Computed values

Q: What does r2SCAN meta-GGA give for a neutral missing Rh atom (V_Rh) (14-fold site) in tetragonal Mg1 Mn2 Rh3 [P4/mmm] (24-atom host supercell, chemical potentials taken from the elemental phases)?
A: The E_form is 1.85 eV.

Q: What does DFT-LDA give for a neutral missing O atom (V_O) (5-fold site) in orthorhombic Fr2 O4 Ta1 Tl1 [Imm2] (32-atom host supercell, chemical potentials taken from the elemental phases) (remark: doubtful: it includes the strain energy of another functional's geometry)?
A: The E_form is 5.53 eV.

Task: estimate the HSE06 hybrid DFT result for a neutral missing Sn atom (V_Sn) (site 3 of 3) in monoclinic Hf1 O8 Sn3 [Cm] (36-atom host supercell, chemical potentials taken from the elemental phases).
Answer: E_form 11.75 eV

Q: What does r²SCAN+SOC give for a neutral Ga-on-In antisite in Ti2Pd2InGa [P-6m2] (36-atom cell, from the pure elements)?
A: The E_form is -0.68 eV.